Computed values

We ran a mean-field microkinetic model on r2SCAN+rVV10//rev-vdW-DF2 (worse than guessing on published processes) on the Rh(acac)(cod)–purge–HCOOH–purge sequence for thermal ALD of Rh on Rh(211) (doses: 10 Pa for 2 s then 100 Pa for 10 s, with 5 s purges, acac: acetylacetonate, cod: 1,5-cyclooctadiene) (remark: this model missed its lab check; every site acts as a step edge in the model; the precursor already loosens a ligand as it lands; the model has no sink for the precursor's carbon, so any that stays limits growth; the slab's lower magnetic state isn't used; no growth of Rh, with solid C favoured; that may be false, as this functional puts deposition too far uphill) and found that its net Rh growth per cycle (100 °C) is 0.00 atoms/nm² and its net Rh growth per cycle (200 °C) is 0.00 atoms/nm².